{"compound": "amorphous MoO3 with 4.1 OH per nm² (a model of molybdenum's native oxide)", "system": "reaction [C2H3O2]* + Hf(NMe2)4 → NMe2* + [C2H3O2]Hf(NMe2)3* (Hf(NMe2)4 = tetrakis(dimethylamido)hafnium) at a full inhibitor layer of acetic acid (bound by AcOH + OH* → C2H3O2* + H2O; 4.1 per nm²), less one molecule per cell,, 1.46 nm² cell", "method": "HSE06-D3(BJ)//r2SCAN+rVV10", "remark": "not checked against measurements; from a constrained structure, not a true saddle; its electronic state is in doubt; one patch of a glass that a learned potential made; the reference layer relaxed to a lower form", "reaction barrier from the adsorbed state [eV]": 0.50}
{"compound": "OH-terminated α-cristobalite SiO₂(101) (4.9 single silanols/nm²)", "system": "etch step (*NH)2(*O)SiF + H(g) → (*NH)(*O)SiHF + *NH• (H• breaking the Si-N back bond, from the Si side; NH in place of two of the site's O neighbours), 1.63 nm² cell", "method": "HSE06-D3(BJ)//r2SCAN+rVV10", "remark": "this method missed its lab check on barriers; semilocal DFT tends to lower or remove radicals' barriers", "energy barrier from the adsorbed state [eV]": 1.34, "energy of the TS referenced to the separated reactants [eV]": 1.30, "overall energy barrier (largest energy rise from any state to any later state) [eV]": 1.34}
{"compound": "hydroxylated α-Al2O3(0001), with 15.3 bridging OH per nm²", "system": "reaction O-SiMe3* + TiCl4 → O-TiCl3* + SiMe3Cl (inhibitor's displacement; following O-H* + SiMe3(NMe2) → O-SiMe3* + HNMe2; the grafted Si is bonded to one O of the surface), 1.37 nm² cell", "method": "rev-vdW-DF2//r2SCAN+rVV10", "remark": "not checked against measurements; other bonds change too", "energy barrier measured from the adsorbed state [eV]": 1.04, "apparent barrier referenced to separated reactants [eV]": 0.51, "reverse activation energy from the adsorbed products [eV]": 0.75, "overall barrier height, largest energy difference between any state and a later, higher one, counting desorption [eV]": 1.04}
{"compound": "Si(100)-(2×1):H with one H per dimer atom", "system": "reaction Si-H* + PH3 → Si-PH2* + H2, 1.18 nm² cell", "method": "rev-vdW-DF2//r2SCAN+rVV10", "remark": "r2SCAN+rVV10 missed its lab check on barriers", "reaction barrier from the adsorbed state [eV]": 2.05, "transition-state energy referenced to the reactants at infinite separation [eV]": 1.84}